{"formula": "C18H10N4O4Zn", "sg": "No. 2", "xc": "r²SCAN+rVV10", "gap slope with pressure [meV/GPa]": 14.3, "calculated gap slope with log volume [eV]": -0.29, "calculated least direct gap slope with log volume [eV]": -0.80, "hydrostatic bulk modulus [GPa]": 20.3}
{"formula": "NaIr3B2", "sg": "P6/mmm", "xc": "r2SCAN", "electrons per atom (filled shells, Ir 5d)": 7.9, "band centre from the Fermi level (filled shells, Ir 5d) [eV]": -2.99, "electrons per atom (filled shells, B 2p)": 2.5, "band centre from the Fermi level (filled shells, B 2p) [eV]": -4.74}
{"formula": "Sc2S3", "sg": "R-3", "xc": "r2SCAN", "mean Bader charge (Sc) [e]": 1.88, "mean Bader charge (S) [e]": -1.26}
{"formula": "BaGaH5", "sg": "P21", "xc": "r²SCAN shifted to the HSE06 gap", "onset of direct absorption at 1 per μm [eV]": 4.55, "calculated onset above band gap [eV]": 0.38, "onset of direct absorption at 10 per μm [eV]": 4.99, "direct absorption at 589 nm [per μm]": 0.00, "efficiency of an ideal solar cell 0.5 μm thick by direct absorption [%]": 0.0}
{"formula": "Ba-Pt-Au compound Ba4PtAu2", "sg": "No. 12", "xc": "r2SCAN", "interband ε2 (0.5 eV)": 45, "interband ε2 (0.75 eV)": 28, "interband ε2 (1 eV)": 19, "interband ε2 (1.25 eV)": 17, "interband ε2 (1.5 eV)": 15, "interband ε2 (2 eV)": 6.2}
{"formula": "Ag4MnGe2S7", "sg": "Cc", "xc": "r2SCAN", "electron density of states mass [m_e]": 0.25, "effective density of conduction states at 300 K [per cm³]": 3.1e+18, "distance to the next conduction band of its spin [eV]": 0.41, "hole mass [m_e]": 2.7, "hole density of states mass [m_e]": 2.9, "effective density of valence states at 300 K [per cm³]": 1.2e+20}
{"formula": "Mn3Rh13", "sg": "Amm2", "xc": "r2SCAN", "formation energy [eV per atom]": -0.2}
{"formula": "vanadium borate (VBO3)", "sg": "No. 11", "xc": "r²SCAN+U", "shear modulus [GPa]": 75.6, "Young's modulus [GPa]": 198, "Poisson ratio": 0.31, "density [g/cm³]": 3.85, "hydrostatic bulk modulus [GPa]": 172, "universal anisotropy index": 2.2}
{"formula": "NaAgCu2Cl4 (sodium silver copper chloride)", "sg": "No. 121", "xc": "r2SCAN", "electrons per atom (filled shells, Ag 4d)": 9.9, "band centre from the valence band top (filled shells, Ag 4d) [eV]": -3.36, "electrons per atom (filled shells, Cu 3d)": 9.9, "band centre from the valence band top (filled shells, Cu 3d) [eV]": -0.73, "electrons per atom (filled shells, Cl 3p)": 5.6, "band centre from the valence band top (filled shells, Cl 3p) [eV]": -4.68}
{"formula": "SrRh3Sn2", "sg": "P6/mmm", "xc": "r2SCAN", "reflectance (450 nm) [%]": 43, "reflectance (550 nm) [%]": 58, "reflectance (633 nm) [%]": 67, "reflectance (650 nm) [%]": 66}
{"formula": "MgAg2Au5", "sg": "I4/mmm", "xc": "r2SCAN", "shear modulus [GPa]": 30.7, "Young's modulus [GPa]": 85.1, "Poisson ratio": 0.39, "density [g/cm³]": 14.7, "hydrostatic bulk modulus [GPa]": 127, "universal anisotropy index": 0.62}
{"formula": "Ba2Au4GeSb3", "sg": "No. 115", "xc": "r²SCAN+rVV10", "formation energy [eV per atom]": -0.6}
{"formula": "SrNiAl3", "sg": "Pnma", "xc": "r2SCAN", "interband ε2 (3 eV)": 16, "interband ε2 (5 eV)": 6.7}
{"formula": "Zr-Ti-Fe compound ZrTi5Fe6", "sg": "No. 65", "xc": "r2SCAN", "mean Bader charge (Zr) [e]": 1.30, "mean Bader charge (Ti) [e]": 1.31, "mean Bader charge (Fe) [e]": -1.31}
{"formula": "Mg-Pd-Bi compound Mg2Pd8Bi", "sg": "No. 12", "xc": "r2SCAN", "mean Bader charge (Mg) [e]": 1.60, "mean Bader charge (Pd) [e]": -0.48, "mean Bader charge (Bi) [e]": 0.64}
{"formula": "terbium phosphide (TbP)", "sg": "No. 225", "xc": "r2SCAN", "absorption of a small sphere in water (400 to 700 nm) [μm²/μm³]": 12, "absorption of a small sphere in water (700 to 1350 nm) [μm²/μm³]": 5.1}
{"formula": "In3BrCl5", "sg": "No. 65", "xc": "r²SCAN+rVV10", "energy above hull [meV/atom]": 77, "cohesive energy [eV/atom]": 2.95, "density [g/cm³]": 3.59}
{"formula": "LaCuAl2Si (lanthanum copper aluminum silicide)", "sg": "No. 107", "xc": "r2SCAN", "interband ε2 (0.5 eV)": 90, "interband ε2 (0.75 eV)": 42, "interband ε2 (1 eV)": 36, "interband ε2 (1.25 eV)": 36, "interband ε2 (1.5 eV)": 25, "interband ε2 (2 eV)": 20}
{"formula": "MgSc5N6 (magnesium scandium nitride)", "sg": "No. 12", "xc": "r2SCAN", "volume [Å³ per atom]": 11}
{"formula": "La3YAs4 (lanthanum yttrium arsenide)", "sg": "No. 65", "xc": "r²SCAN+rVV10", "nearest neighbours (Y–As) [Å]": 2.99, "nearest neighbours (La–As) [Å]": 3.04}
{"formula": "CsNi(SeO4)2", "sg": "No. 148", "xc": "r²SCAN+U", "mean Bader basin volume (Cs) [Å³]": 37.3, "mean Bader basin volume (Ni) [Å³]": 7.6, "mean Bader basin volume (Se) [Å³]": 8.4, "mean Bader basin volume (O) [Å³]": 15.4}
{"formula": "scheelite-type scandium vanadate", "sg": "No. 88", "xc": "r²SCAN + SOC", "valence spin splitting [meV]": 0.00, "valence spin splitting coefficient α [eV Å]": 0.00, "conduction spin splitting [meV]": 0.00, "conduction spin splitting coefficient α [eV Å]": 0.00}
{"formula": "GaSnSbO6", "sg": "P-31c", "xc": "r2SCAN", "calculated least direct gap with spin-orbit coupling [eV]": 1.95}
{"formula": "kesterite copper cobalt tin selenide", "xc": "r²SCAN shifted to the HSE06 gap", "refractive index at long wavelengths": 3.36, "electronic permittivity": 11.3, "refractive index at 589 nm": 3.60, "birefringence at long wavelengths": 0.030, "birefringence at 589 nm": 0.703, "onset of direct absorption at 1 per μm [eV]": 1.17}
{"formula": "V-Mo-Cr compound V6Mo3Cr", "sg": "No. 11", "xc": "r2SCAN", "shear modulus [GPa]": 58.4, "Young's modulus [GPa]": 157, "Poisson ratio": 0.34, "density [g/cm³]": 7.75, "hydrostatic bulk modulus [GPa]": 164, "universal anisotropy index": 1.4}
{"formula": "Cs2GaP3O10", "sg": "P21/c", "xc": "r2SCAN", "hole mass (at 4° from the normal to the ab plane) [m_e]": 8.9, "hole mass (at 4° from a) [m_e]": 15, "hole mass (along b) [m_e]": 26}
{"formula": "Li5USe5 (lithium uranium selenide)", "sg": "No. 12", "xc": "r2SCAN", "electron density of states mass [m_e]": 4.7, "effective density of conduction states at 300 K [per cm³]": 2.5e+20, "distance to the next conduction band of its spin [eV]": 0.00, "hole mass [m_e]": 2.8, "hole density of states mass [m_e]": 6.6, "effective density of valence states at 300 K [per cm³]": 4.3e+20}
{"formula": "Ba3CaTa2O9", "sg": "P-3m1", "xc": "r2SCAN", "bulk over shear modulus": 1.65, "longitudinal sound speed [km/s]": 5.84, "transverse sound speed [km/s]": 3.38, "mean sound speed [km/s]": 3.76, "Debye temperature [K]": 456, "minimum lattice thermal conductivity [W/(m K)]": 1.2}
{"formula": "YCuTe2 (yttrium copper telluride)", "sg": "No. 113", "xc": "r²SCAN+rVV10", "distance to the next valence band [eV]": 0.00}
{"formula": "BaNi3As2 (barium nickel arsenide)", "sg": "No. 12", "xc": "r2SCAN", "formation energy [eV per atom]": -0.6}
{"formula": "Hf-Ti-Mo-Rh compound HfTiMoRh", "sg": "No. 99", "xc": "r2SCAN", "bulk modulus [GPa]": 186}
{"formula": "Nb4ZnB (niobium zinc boride)", "sg": "No. 124", "xc": "r2SCAN", "states at the Fermi level per eV per atom of its element (Nb 4d)": 0.88, "states at the Fermi level per eV per atom of its element (Zn 3d)": 0.032, "states at the Fermi level per eV per atom of its element (B 2p)": 0.17}